DFT results

1. SrTiO3 in its perovskite form, epitaxial (111) film at +2% misfit strain, monoclinic Cc: r²SCAN+rVV10 (remark: not checked against measurements; functionals give different space groups) O contribution to the valence band maximum 0.98, Ti character of the CBM 0.89, O character of the CBM 0.07
2. bilayer heterojunction with a MoS2 top layer and a polar CuBiP2S6 bottom layer, cells: 2×2 on 1×1, polar layer: strained to match, dipole toward MoS2, Cu side at the interface: optB86b-vdW (remark: not checked against measurements) EV − E_vac for MoS2 (E_vac taken beneath the polar layer) -6.226 eV, E_CBM(MoS2) − E_CBM(polar layer) -0.280 eV, energy of the MoS2 conduction band bottom minus the vacuum energy under the polar layer -4.547 eV
3. Si(100)-(2×1), with one Cl on each dimer atom, etch step (*Si)2(*SiCl)GeCl → the surface without it + GeCl2(g) (GeCl2 leaving, with its neighbour's Cl; Ge in place of the reacting Si atom), 1.18 nm² cell: r²SCAN+rVV10 (remark: not checked against measurements) reaction energy to separated products at the most favorable site found 5.09 eV
4. wurtzite ZnO (P63mc), Mo on Zn's site, charge +4, atom: O with 1 Mo at 1.81 Å and 2 Zn at 2.17 Å, 1.8 Å from the defect: PBEsol ΔSCF on r²SCAN geometries (remark: such values missed their lab check; less sure, as charge may have moved towards the hole) ΔEB(O 1s) relative to the perfect crystal 2.70 eV
5. defect complex V_O + 2 H near the heterointerface of an amorphous HfO2 film on amorphous In2O3, a-HfO2 side of interface 1, d = 0.0 Å: r2SCAN (remark: one site in one model; the passivant doesn't stay bonded at the defect; its depth differs with its charge; this method missed its lab check) relaxed O-H bond length, charge +4 0.973 Å, ν̃_harm(O-H), charge state +4 3634 cm-1, O-H stretch wavenumber with anharmonic correction, charge +4 3443 cm-1, harmonic ν(O-D) at q = +4 2645 cm-1, anharmonic fundamental O–²H stretch wavenumber, charge state +4 2544 cm-1
6. SiO adsorbed on Al/Ir-terminated IrAl(110): rev-vdW-DF2 (remark: a pose that displaces a surface atom is lower) adsorption-induced change in zero-point energy 0.05 eV, net charge of the adsorbed species by Bader analysis 0.41 e, ΔΦ upon adsorption (1 adsorbate per 1.02 nm²) 1.02 eV, highest harmonic vibrational frequency of the adsorbate 1163 cm-1
7. amorphous InGaZnO_x (In/Ga/Zn molar ratio 2/1/1), O atom (of a hydroxyl; neighbours Ga at 2.12 Å (which has 6 O), In at 2.18 Å (6 O), In at 2.33 Å (6 O); H at 0.978 Å; 0.98 Å from the defect) at interstitial H (charge +1; as a hydroxyl; nearest metals In at 2.6 Å, In at 2.8 Å, Ga at 2.8 Å, In at 2.9 Å and Ga at 3.1 Å): r²SCAN ΔSCF (remark: a learned potential made the glass; without the cell's charged background, about 0.2 eV higher per unit of positive charge) O 1s core-level shift (CLS) from the mean O binding energy in the pristine film 2.07 eV
8. antipolar orthorhombic Pbca HfO2 with cation fractions of 12.5% gallium and 12.5% niobium, σ = 0, single SQS configuration, Hf24Ga4Nb4O64: r²SCAN+rVV10 average Bader charge per Ga atom 2.02 e, average Bader charge per Hf atom 2.73 e, average Bader charge per Nb atom 2.88 e, average Bader charge per O atom -1.33 e